- TiMoTaO6 [P-31c]: hybrid DFT (HSE06) maximum local spin moment 2.509 μB
- C10H4Bi2S2 [P2_1/c]: HSE06+D3(BJ) (remark: doubtful: the cell isn't fully relaxed) theoretical direct gap Eg,dir 0.753 eV
- rocksalt GeSe, at 2 GPa: rev-vdW-DF2 shear modulus (VRH average) 49.08 GPa, Young's modulus (Voigt–Reuss–Hill average) 118.7 GPa, C11 191.9 GPa, C12 6.27 GPa, C44 31.10 GPa, Voigt-Reuss-Hill Poisson ratio ν_VRH 0.210
- rhombohedral perovskite BiAlO3, -1.2% uniaxial strain along [11-20]: DSH theoretical bandgap energy 4.84 eV
- Na2Ta2Se3S [P3m1]: DFT (r2SCAN) bulk modulus K 76 GPa
- Y2HfCu6 [P6/mmm]: DFT-PBEsol E_f -0.16 eV atom⁻¹
- As5P, sheet, +1.5% biaxial strain in its plane: DFT-PBEsol (remark: doubtful: the k-points may have missed a band edge, or a crossing of bands) ionization energy 4.23 eV
- Sn4N5 [C2/m]: DFT (r2SCAN) E_f 0.37 eV atom⁻¹
- ScAg3As2O8 [C2/m], +1.6% biaxial strain in the (100) plane: DFT-PBEsol volume per atom 13.4 Å³/atom
- MgCuS2 [P3m1]: DFT-PBEsol crystal density 3.211 g/cm^3, ⟨dNN⟩ 2.301 Å, cell length a 3.783 Å, cell parameter along the c axis 6.343 Å, average distance from the Cu site to its 4 nearest neighbors 2.277 Å
- C6H12N3OP [R3m]: rVV10 E_f -0.20 eV atom⁻¹
- Co5PbGe [P4/mmm]: DFT (LDA) E_f 0.27 eV atom⁻¹
- Mg3S2Se [P-4m2]: DFT (r2SCAN) theoretical bandgap energy 3.58 eV
- ScHf2NbC4 [P2/m]: DFT (r2SCAN) density of states within about 0.2 eV of the Fermi energy 0.142 states/eV per atom
- Hf3Zr3PtSb2 [P-62m]: DFT (LDA) (remark: doubtful: it includes the strain energy of another functional's geometry) E_f -0.75 eV atom⁻¹
- Ge3Sn3Si2 [Cm], +1.5% biaxial strain in the (001) plane, other dimensions held: GFN1-xTB (tight binding) total energy per atom referenced to zero strain 5.495 meV/atom, average in-plane normal stress (+ tensile, − compressive) 2.151 GPa